Computed values

- Sc3NiSi6 (space group Immm), no spin: r2SCAN meta-GGA density 3.72 g/cm³, cohesive energy 5.10 eV/atom, states at Fermi level 0.24 per eV per atom